Simulation summary

| crystal | case | method | remark | result |
|---|---|---|---|---|
| the reaction CH3* → CH2* + H* on Al-terminated Al3Ti(110) | - | optB88-vdW//rev-vdW-DF2 | not checked against measurements | reaction energy with each species adsorbed separately 0.17 eV |
| Cs_i in amorphous Al2O3 | Fermi level at mid-gap | PBEsol on r2SCAN geometries | not checked against measurements; a learned potential made the glass | q of the most stable charge state 1 e |
| gas-phase reaction HfCpCl3 + cyclo[OSiH2OSiH2] → Hf(OSiH2OSiH2(cyclo[CHCHCHCHCH]))Cl3 | second reactant: a molecular model of a siloxane ring of two Si; surface modeled: silica | ωB97X-D3(BJ) | - | Hf–C interatomic distance for the bond that reacts in the first reactant 2.47 Å; Mayer bond order in reactant 1 of the Hf–C bond involved in the reaction 1.82; atomic charge of Hf in the first reactant from Hirshfeld population analysis 0.56 e; r(Si-O) for the reacting bond of reactant 2 1.68 Å; Si–O Mayer bond order in the second reactant (reacting bond) 1.06; net atomic charge of the reacting Si in reactant 2 by Hirshfeld partitioning 0.5 e |
| amorphous In-Zn-O with In:Zn = 5:1 | In atom (bonded to 6 O; 3.91 Å from the defect) (the higher in coupling of 2 such) at an O vacancy holding two H (charge 0; as two H on metals; the missing O was bonded to 4 In and 1 Zn; nearest metals Zn at 1.7 Å, In at 2.4 Å, In at 2.6 Å, In at 2.7 Å and In at 2.7 Å) | HSE06 on r2SCAN geometries | such values missed their lab check, which had only other elements; a learned potential made the glass | QCC C_Q for In-115 238 MHz |